crystal & space group & case & method & E$_{vac}$ − E$_{CBM}$ [eV] \\
\hline
Ca$_2$Si(111) slab & #225 & 16.6 Å film & DFT-PBEsol & 2.26 \\